DFT results

DD-r2SCANH with spin-orbit coupling gives orthorhombic AgMgInSe3 (space group C222_1) a DD-r²SCANH Eg(min. direct) − Eg(fundamental) of 0.00 eV.

DD-r2SCANH with spin-orbit coupling gives tetragonal Cu2InBS4 (space group I-4) a DD-r²SCANH Eg(min. direct) − Eg(fundamental) of 0.00 eV.

DD-r2SCANH with spin-orbit coupling gives wurtzite-derived magnesium germanium nitride a DD-r²SCANH Eg(min. direct) − Eg(fundamental) of 0.00 eV.

DD-r2SCANH with spin-orbit coupling gives orthorhombic BaCaZr2O6 (space group Imm2) a DD-r²SCANH Eg(min. direct) − Eg(fundamental) of 0.04 eV.

DD-r2SCANH with spin-orbit coupling predicts that Ca4Ta6O19 (space group I23) has a DD-r²SCANH Eg(min. direct) − Eg(fundamental) of 0.00 eV.

DD-r2SCANH with spin-orbit coupling gives monoclinic lead chromate (PbCrO4) (space group P2_1/c) a DD-r²SCANH Eg(min. direct) − Eg(fundamental) of 0.08 eV.

DD-r2SCANH with spin-orbit coupling gives tetragonal silver gallium telluride (AgGaTe2) (space group I-42d) a DD-r²SCANH Eg(min. direct) − Eg(fundamental) of 0.00 eV.

DD-r2SCANH with spin-orbit coupling predicts that orthorhombic NaZn2AlS4 (space group Pmn2_1) has a DD-r²SCANH Eg(min. direct) − Eg(fundamental) of 0.00 eV.